3C-SiC in F-43m, Fe on Si's site, 3C polytype, charge +2, spin 1, about Td symmetry | DD-PBE0 on HSE06 geometries (remark: may be spin-contaminated) | integrated spin density summed over all C sites: -0.60 electrons | integrated spin density summed over all Fe sites: 2.45 electrons | integrated spin density summed over all Si sites: 0.15 electrons